Computed values

- AlHf2Ge [P21/m]: DFT (r2SCAN) shortest Al–Ge bond length 2.52 Å, shortest Hf–Al bond length 2.76 Å, shortest Hf–Ge bond length 2.76 Å
- AlAm3O5 [I4/mcm]: DFT (r2SCAN) shortest Al–O bond length 1.76 Å, shortest Am–O bond length 2.38 Å
- K3PO3Se [P21/m]: DFT (r2SCAN) shortest P–O bond length 1.53 Å, shortest P–Se bond length 2.27 Å, shortest K–O bond length 2.63 Å
- PdBaGe3 [I4mm]: DFT (r2SCAN) shortest Pd–Ge bond length 2.54 Å, shortest Ba–Ge bond length 3.41 Å
- La6CuIn3 [Pnnm]: DFT (r2SCAN) shortest La–Cu bond length 2.68 Å, shortest La–In bond length 3.10 Å
- Ba2OAtF [C2/m]: r2SCAN+rVV10 shortest Ba–O bond length 2.54 Å, shortest Ba–F bond length 2.58 Å, shortest Ba–At bond length 3.74 Å
- Sn6InMg5 [Immm]: DFT (r2SCAN) shortest Mg–Sn bond length 3.11 Å, shortest Mg–In bond length 3.23 Å
- Rh2NpLi [P4/mmm]: DFT (r2SCAN) shortest Li–Rh bond length 2.79 Å, shortest Np–Rh bond length 2.79 Å
- SnAuLa2 [Amm2]: DFT (r2SCAN) shortest Au–Sn bond length 3.03 Å, shortest La–Au bond length 3.20 Å
- Pt6MoTa [Pmm2]: DFT (r2SCAN) shortest Pt–Pt bond length 2.72 Å, shortest Mo–Pt bond length 2.74 Å, shortest Ta–Pt bond length 2.76 Å
- CuIrSc2 [P4/mmm]: DFT (r2SCAN) shortest Sc–Ir bond length 2.78 Å, shortest Sc–Cu bond length 2.80 Å
- MgEuF4 [Cmcm]: DFT (r2SCAN) shortest Mg–F bond length 1.91 Å, shortest Eu–F bond length 2.49 Å
- Li3Co3(PO4)4 [P1]: r2SCAN+U shortest P–O bond length 1.47 Å, shortest Li–O bond length 1.82 Å, shortest Co–O bond length 1.85 Å
- TlKRb2I4 [P2/m]: r2SCAN+rVV10 shortest K–I bond length 3.51 Å, shortest Tl–I bond length 3.51 Å, shortest Rb–I bond length 3.63 Å
- Ga2PtZr2 [C2/m]: DFT (r2SCAN) shortest Pt–Ga bond length 2.49 Å, shortest Zr–Ga bond length 2.82 Å
- ScZr6Fe2 [C2/m]: DFT (r2SCAN) shortest Zr–Fe bond length 2.64 Å, shortest Sc–Fe bond length 3.03 Å